First-principles data

CoNi5 in P4/mmm, tetragonal (uniaxially strained by +1.6% along [110], zero transverse strain) was studied in r2SCAN, where its net spin moment equals 0.93 μ_B/atom.

Nb5Fe in P4/mmm, tetragonal was studied in HSE06, where its net spin moment equals 0.08 μ_B/atom.